First-principles data

The (110) surface of Ag8PdGa7O16 [C2/m] was studied in DFT-r2SCAN, where its surface energy equals 1.3 J/m2. Within r2SCAN+rVV10, TlAg2GaTe4(103) [I-4] is found to have a surface energy of 0.4 J/m2.